{"compound": "Ag2CuFeF7", "space_group": "C2/c", "system": "(11-1) surface, ending in 2 F over F, from the bulk band edges", "method": "DFT-HSE06", "VBM depth below vacuum [eV]": 7.67}
{"compound": "majindeite (Mg2Mo3O8)", "system": "molybdenum vacancy (V(Mo))", "method": "r²SCAN with HSE06 band edges", "(−1/−2) charge transition level above the VBM [eV]": 2.15, "(−1/−2) charge transition level below the CBM [eV]": 0.84}
{"compound": "NiCoMnS3", "space_group": "P2_1/m, #11", "method": "r²SCAN+rVV10", "atomic volume [Å³/atom]": 16.8}
{"compound": "InAl3As4", "space_group": "P-43m, #215", "system": "arsenic vacancy (V(As))", "method": "r²SCAN with HSE06 band edges", "(−1/−2) charge transition level above the VBM [eV]": 1.76, "(−1/−2) charge transition level below the CBM [eV]": 0.42, "(−2/−3) charge transition level above the VBM [eV]": 1.89, "(−2/−3) charge transition level below the CBM [eV]": 0.29}
{"compound": "In3AlSb4", "space_group": "I-42m, #121", "system": "Al/In site exchange, charge: 0", "method": "r²SCAN+rVV10", "formation energy of a pair of neighbouring anti-site defects [eV]": 0.04}
{"compound": "RhSbS3", "space_group": "Pnma, #62", "system": "hole self-trapping", "method": "DFT-r2SCAN", "remark": "no self-trapped carrier was found", "stabilisation energy of the self-trapped state [eV]": 0.00}
{"compound": "wolframite-type GaTaO4", "system": "chlorine at the oxygen position (Cl(O)), site 4g at 0.23 0.11 0.92", "method": "r²SCAN with HSE06 band edges", "(+1/0) charge transition level above the VBM [eV]": 4.14, "(+1/0) charge transition level below the CBM [eV]": 1.00}
{"compound": "baddeleyite-type TiO2", "space_group": "P2_1/c, #14", "system": "(100) facet, O termination above Ti, from the bulk band edges", "lab value": "TiO2 (anatase, I41/amd): ionisation energy 7.3 eV (valence band maximum relative to vacuum)", "method": "DFT-HSE06", "VBM depth below vacuum [eV]": 8.75}
{"compound": "Ca4Al2Si2O11", "space_group": "C2, #5", "system": "boron at the silicon position (B(Si))", "method": "r²SCAN with HSE06 band edges", "emission bandwidth at room temperature for electron capture by a center of charge 0 [eV]": 0.68}
{"compound": "kesterite AgCuZnSnSe4", "system": "zinc vacancy (V(Zn))", "method": "r²SCAN+rVV10 with HSE06 band edges", "remark": "further charges may be stable", "number of singly occupied orbitals in the -1 charge state": 1, "number of singly occupied orbitals in the -2 charge state": 0.00}
{"compound": "wurtzite CdTe", "space_group": "P6_3mc, #186", "system": "fluorine at the tellurium position (F(Te))", "method": "DD-RSH-CAM", "(+1/−1) charge transition level above the VBM [eV]": 1.52, "(+1/−1) charge transition level below the CBM [eV]": 0.51}
{"compound": "V4ZnGeC2", "space_group": "P-6m2", "system": "(0001) surface, ending in V over C", "method": "DFT-r2SCAN", "E_vac − EF [eV]": 4.71}